Calculated properties

r²SCAN predicts that orthorhombic Mn₂FeIrP₂ (#26) has a density of 9.02 g cm⁻³, a decomposition energy ΔEd (compound minus competing phases) of 19 meV atom⁻¹, a cohesive energy Ec of 4.73 eV per atom and a density of states at the Fermi energy of 0.56 per eV per atom.

r²SCAN gives MgAs2 (Pna21) a density of 3.58 g cm⁻³, a decomposition energy ΔEd (compound minus competing phases) of 77 meV atom⁻¹ and a cohesive energy Ec of 2.87 eV per atom.

r²SCAN predicts that rhombohedral ordered BeTe₀.₅Se₀.₅ (#160) has a density of 4.68 g cm⁻³, a decomposition energy ΔEd (compound minus competing phases) of 49 meV atom⁻¹ and a cohesive energy Ec of 3.75 eV per atom.

r2SCAN+rVV10 predicts that CaBi2O4 (C2/m) has a density of 7.33 g cm⁻³, a decomposition energy ΔEd (compound minus competing phases) of 24 meV atom⁻¹ and a cohesive energy Ec of 4.57 eV per atom.

r²SCAN predicts that orthorhombic FeGaAl (#47) has a density of 5.46 g cm⁻³, a decomposition energy ΔEd (compound minus competing phases) of 12 meV atom⁻¹, a cohesive energy Ec of 3.87 eV per atom and a density of states at the Fermi energy of 0.09 per eV per atom.

r2SCAN+rVV10 gives tetragonal MgInGaSe₄ (#82) a density of 4.72 g cm⁻³, a decomposition energy ΔEd (compound minus competing phases) of 6 meV atom⁻¹ and a cohesive energy Ec of 3.53 eV per atom.

r2SCAN+U gives monoclinic Ca₂TaMoO₆ (#11) a density of 6.14 g cm⁻³ and a decomposition energy ΔEd (compound minus competing phases) of -13 meV atom⁻¹.

r²SCAN predicts that Ti2VC3 (Immm) has a density of 5.22 g cm⁻³, a decomposition energy ΔEd (compound minus competing phases) of 22 meV atom⁻¹, a cohesive energy Ec of 6.98 eV per atom and a density of states at the Fermi energy of 0.34 per eV per atom.

r²SCAN predicts that ZnBeO2 (I-42d) has a density of 4.93 g cm⁻³, a decomposition energy ΔEd (compound minus competing phases) of 43 meV atom⁻¹ and a cohesive energy Ec of 5.00 eV per atom.

r²SCAN predicts that tetragonal SmRh₂Ge₂ (#139) has a density of 9.38 g cm⁻³, a decomposition energy ΔEd (compound minus competing phases) of -69 meV atom⁻¹ and a density of states at the Fermi energy of 0.52 per eV per atom.

As measured, Mg2P2O7 (monoclinic, P21/c) has a density of 3.06 g/cm³. r²SCAN gives beta-Mg₂P₂O₇ (#12) a density of 3.15 g cm⁻³, a decomposition energy ΔEd (compound minus competing phases) of -20 meV atom⁻¹ and a cohesive energy Ec of 5.50 eV per atom.

r2SCAN+rVV10 predicts that chalcopyrite AgAlTe₂ has a density of 5.36 g cm⁻³, a decomposition energy ΔEd (compound minus competing phases) of -32 meV atom⁻¹ and a cohesive energy Ec of 3.38 eV per atom.